formula & symmetry & case & theory & remark & result \\
\hline
H$_2$O$_2$ on α-cristobalite SiO$_2$(101) with 4.9 Si-CH$_3$/nm² & - & non-dissociative adsorption, θ = 0.61 nm⁻² & r2SCAN+rVV10 & not checked against measurements & binding energy to the surface (negative if bound) -0.49 eV \\
P substituting for Si at the coincidence interface of Si-terminated CoSi2(111) with two sheets of graphene & - & substituting for Si 4.6 Å from the interface plane, one solute atom per 1.10 nm², matched at 3:7 surface cells, rotated by 10.9°, graphene strained by 0.1% and 0.1% & r2SCAN+rVV10 & not checked against measurements; an idealized interface, with no sites tried inside the graphene & solute segregation energy, referenced to a substitutional site in bulk CoSi$_2$ (negative values favour segregation) 0.00 eV \\
adsorbed N atom on Mo(111) & - & - & rev-vdW-DF2 & - & d$_{min}$(N–Mo), adsorbate N to surface Mo 2.03 Å \\
a-InGaZnO (In:Ga:Zn = 5:1:6) & - & Zn atom (bonded to 4 O; 2.24 Å from the defect) at an O vacancy holding one H (charge -1; as H on metal; the missing O was bonded to 1 In and 3 Zn; nearest metals Zn at 1.6 Å, Zn at 1.8 Å, In at 2.0 Å, Zn at 2.2 Å and Zn at 3.1 Å) & r²SCAN & such values missed their lab check; a learned potential made the glass; it may ionize in a larger cell; metals trap two of the electrons, and in HSE06 such forms are almost never as stable as charge +1 & nuclear quadrupole coupling constant C_Q of ⁶⁷Zn -28.3 MHz; electric-field-gradient (EFG) asymmetry η 0.62 \\
a-InGaZnO (In:Ga:Zn = 2:2:1) & - & O atom (bonded to 2 In and 1 Zn; to 3 In and 1 Zn without the defect; 2.08 Å from the defect) at interstitial H (charge -1; as a hydroxyl; nearest metals Ga at 2.4 Å, In at 2.4 Å, Zn at 2.5 Å, Zn at 2.7 Å and In at 3.1 Å) & r²SCAN & such values missed their lab check; a learned potential made the glass; metals trap two of the electrons, and in HSE06 such forms are almost never as stable as charge +1; includes a lasting rearrangement of the glass & C_Q(¹⁷O) 3.88 MHz; electric-field-gradient (EFG) asymmetry η 0.57 \\
amorphous Ga$_2$O$_3$ (a-Ga$_2$O$_3$) & - & O atom (bonded to 3 Ga; 2.17 Å from the defect) at an O vacancy holding one H (charge +1; as H on metal; the missing O was bonded to 4 Ga; nearest metals Ga at 1.8 Å, Ga at 2.1 Å, Ga at 2.2 Å, Ga at 2.3 Å and Ga at 3.4 Å) & r²SCAN & such values missed their lab check; a learned potential made the glass & C_Q(¹⁷O) 5.11 MHz; electric-field-gradient (EFG) asymmetry η 0.42 \\
low-density a-InGaZnO$_4$ (ρ = 4.75 g/cm³) & - & Ga atom (neighbours O at 1.87, 1.90 and 1.92 Å; nearest metal Ga at 2.81 Å; 1.77 Å from the defect) with the most spin in its sphere at an O vacancy (charge +1; the missing O was bonded to 1 Ga and 2 Zn; nearest metals Ga at 1.8 Å, Zn at 2.6 Å, Zn at 2.8 Å, In at 3.0 Å and Ga at 3.7 Å) & HSE06 on r2SCAN geometries & a learned potential made the glass; this form is never the stable one in HSE06 & l = 0 component of the spin population in the atom's PAW augmentation sphere 0.157 electrons; p-orbital spin population in the atom's PAW sphere 0.117 electrons; spin-up minus spin-down d occupation in the atom's PAW sphere 0.008 electrons \\
P42/nmc tetragonal HfO$_2$ containing 6.25% silicon on the metal sites & - & in-plane cell vectors of the polar phase's (001) plane scaled by 0% biaxial strain, own orientation of lowest energy, one special quasi-random Hf$_{30}$Si$_2$O$_{64}$ cell & PBEsol & the same calculation in r2SCAN+rVV10 missed its lab check; the tetragonal cell is distorted, and is tetragonal only on average & energy relative to the polar orthorhombic Pca2_1 film -7.9 meV per formula unit \\
the gas-phase dissociative ionization e⁻ + CoMe(CO)2 → CoMe(CO)⁺ + CO + 2 e⁻ & - & - & r2SCAN-D4//ωB97X-D3(BJ) & not checked against measurements & thermodynamic threshold energy at 0 K 9.33 eV \\
β-Si$_3$N$_4$(0001) with 6.0 × 10¹⁴ F/cm² and 6.0 × 10¹⁴ NH/cm², after taking up 1.3 × 10¹⁴ HF/cm² & - & lateral cell area of 1.50 nm² & r2SCAN+rVV10 & a rebuilt layer, which a real surface needn't reach & q_N from Bader analysis before modification, averaged over surface N that will bond to 1 added H -2.42 e; final-state mean Bader charge of surface nitrogen bonded to 1 added H -2.04 e; initial mean bond distance to back-bonded Si neighbors, intact bonds, for surface N that takes up 1 added H 1.728 Å; mean N–Si back-bond length after modification, intact back bonds of surface N bonded to 1 added H 1.692 Å \\
reaction Ir(cod)(Cp)* + H* → Ir(cod)* + CpH* on Ir(211) & - & cod: 1,5-cyclooctadiene & harmonic transition-state theory on r2SCAN+rVV10//rev-vdW-DF2 & the same calculation in rev-vdW-DF2 missed its lab check on barriers; the path may rise further; only an estimate, as no saddle converged & log10 of the forward rate constant in s⁻¹ at 200 °C, per site at unit coverages 0.1; log10 of the forward rate constant in s⁻¹ at 300 °C, per site at unit coverages 2.3; log10 of the forward rate constant in s⁻¹ at 400 °C, per site at unit coverages 3.8; common logarithm of the rate constant of the back reaction in s⁻¹ per site, at 300 °C and unit coverages -28.8 \\
LuCoGe$_2$ & Cmcm & r²SCAN meta-GGA geometry, axes labelled b, c, a from longest to shortest & HSE06 + Boltzmann transport with a constant mean free path & not checked against measurements & [ρ(B) − ρ(0)]/ρ(0) (orbital, B ⊥ J, mean of three axes, Bλ = 100 T nm) 1.4 %; [ρ(B) − ρ(0)]/ρ(0) (orbital, B ⊥ J, mean of three axes, Bλ = 1000 T nm) 37 %; orbital Δρ/ρ (B ∥ I, three-axis average, Bℓ = 100 T nm) 0.67 %; orbital Δρ/ρ (B ∥ I, three-axis average, Bℓ = 1000 T nm) 16 % \\
SiC (polytype 4H, P63mc) with 7.6×10²⁰ cm⁻³ of Al impurities at 1.56% occupancy of the Si sublattice & - & r2SCAN cell dimensions of the dopant-free crystal, periodic neutral dopants, h site 4-fold coordinated by C, local point group 3m, spin-orbit effects excluded & r²SCAN & the same calculation in HSE06 missed its lab check; another form is close in energy, and other methods may prefer it & optical effective mass of the undoped host at the same hole concentration in the rigid-band approximation 1.10 m_e; unscreened plasmon energy of the undoped host at matched hole density in the rigid-band approximation (RBA) 0.972 eV \\
COOH(ads) → CO(ads) + OH(ads) on Rh(211) & - & - & rev-vdW-DF2 & this method missed its lab check & activation energy (E$_a$) relative to the adsorbed reactant state 0.51 eV \\
gaseous Fe(CO)4(OH2) & - & name: aquatetracarbonyliron & B2GP-PLYP-D3(BJ)//ωB97X-D3(BJ) & not checked against measurements; the double hybrid and the other functionals disagree & vertical ionization energy 8.82 eV; first adiabatic ionization energy 8.07 eV \\
N vacancy close to the Si(001)/Si$_4$O$_5$N$_2$ interface & - & d = 3.7 Å from interface 2 into a-Si$_4$O$_5$N$_2$, local coordination 3 × Si & HISS & one site in one model; one charge is only metastable; the defect moves or rebonds away from this site; the same calculation in HSE06 missed its lab check & thermodynamic transition level ε(+1/0) relative to the Si valence band maximum 2.19 eV; thermodynamic transition level ε(+1/-1) relative to the Si valence band maximum 1.64 eV \\
the gas-phase reaction TaO(OH)3 → TaO(OH)2 + OH & - & - & ωB97M-V//PBE0-D3(BJ) & not checked against measurements & bond dissociation enthalpy at 298 K 527.0 kJ/mol; free energy change ΔG for the reaction at 298 K, 1 bar 476 kJ/mol; free energy change ΔG for the reaction at 500 K, 1 bar 442 kJ/mol; free energy change ΔG for the reaction at 700 K, 1 bar 409 kJ/mol \\
formation of AlH* and N(CH$_3$)$_3$* from AlH(N(CH$_3$)$_3$)* on the Al$_3$Ti(110) surface terminated by Al atoms & - & - & optB88-vdW//rev-vdW-DF2 & the same calculation in rev-vdW-DF2 missed its lab check & activation energy (E$_a$) relative to the adsorbed reactant state 0.49 eV \\
CH$_3$C(CH$_2$)NH$_2$(a) → CH$_3$C(CH)NH$_2$(a) + H(a) on the Co(0001) facet & - & - & rev-vdW-DF2 & this method missed its lab check & activation energy (E$_a$) relative to the adsorbed reactant state 0.40 eV; transition-state energy referenced to the vapor-phase reactant -1.13 eV \\
CHCHCCH adsorbate on a Mo/Si-terminated (110) slab of tetragonal MoSi$_2$ & - & - & rev-vdW-DF2 & this method missed its lab check & energy of formation from CH$_4$(g) and H$_2$(g) 3.87 eV \\
monoclinic HfO$_2$ & P2$_1$/c & nickel substitutional on hafnium, spin-polarized, total moment 1 μB at charge state +1 and 2 μB at charge state 0 & r²SCAN & the same atoms are lower as another defect; the spin is unsure; a lower electronic state was found; the host also self-traps holes; such barriers missed their lab check, and real ones can be far lower & E$_b$,p (classical, CC diagram, q = 0 before capture) 0.03 eV; Marcus barrier for valence-band hole capture by the 0 charge state 0.03 eV \\
clean Si(001)-2×1, with its top layer of Ge & - & reaction PH3(g) → PH2* + H* (dissociative adsorption) at the two atoms of one dimer (bare Ge and bare Ge), 2.36 nm² cell & r2SCAN+rVV10 & - & P-Ge bond length of the newly formed bond in the product 2.34 Å; H-Ge bond length of the newly formed bond in the product 1.53 Å \\
H-covered Si(110) & - & reaction Ge2H6(g) + H* → GeH3* + GeH4(g) (exchange with a surface group; the molecule's Ge atom gives one of its own H atoms to the leaving group, and takes the surface's) at a surface Si atom, 1.25 nm² cell & transition-state theory on rev-vdW-DF2//r2SCAN+rVV10 & not checked against measurements; a lower path may exist & log10 of the reaction rate per free site in s⁻¹ from the gas at 1 Torr and 400 °C -5.3; log10 of the reaction rate per free site in s⁻¹ from the gas at 1 Torr and 600 °C -3.2; log10 of the reaction rate per free site in s⁻¹ from the gas at 1 Torr and 800 °C -1.9; log10 of the reaction rate per free site in s⁻¹ from the gas at 1 Torr and 1000 °C -1.0; log10 of the surface reaction rate constant in s⁻¹, starting from the adsorbed state, at 400 °C 3.5 \\
Sb-doped SiGe (F-43m, 3.7×10²⁰ cm⁻³, 1.56% of Ge sites substituted) & - & ordered alloy, periodic dopants in charge state q = 0, undoped lattice parameters from r2SCAN, w/o SOC & r²SCAN & not checked against measurements & Ω$_{cell}$ × rms electron–dopant matrix element M$_{kk}$′ for k and k′ 0.57 Å⁻¹ apart at 0.04 eV from the band edge 7 eV Å³ \\